{"compound": "(111) cubic YTh₃ surface", "space_group": "Pm3̄m, no. 221", "system": "5.7 Å slab", "method": "r2SCAN+D3(BJ)", "workfunction [eV]": 3.6}
{"compound": "(001) monoclinic Ni₃Se₄ surface", "system": "15.8 Å slab", "method": "DFT (r2SCAN)", "electronic density of states near the Fermi level (within about 0.2 eV) [states/eV per atom]": 0.635}
{"compound": "monoclinic Sr₂MgB₂S₆", "space_group": "C2/m, no. 12", "system": "neutral S vacancy (V_S) (3-fold site), 33-atom host supercell", "method": "HSE06@PBE", "calculated width of the largest electronic gap close to EF [eV]": 1.629, "calculated electronic gap between occupied and empty levels [eV]": 1.267}
{"compound": "orthorhombic KCoO₂", "space_group": "Cmme, no. 67", "system": "Ca dopant on a K site (Ca_K), substitution level 1/8", "method": "DFT-PBEsol", "remark": "doubtful", "net spin magnetisation per cell [μB]": 0.177, "largest on-site spin moment [μB]": 2.513}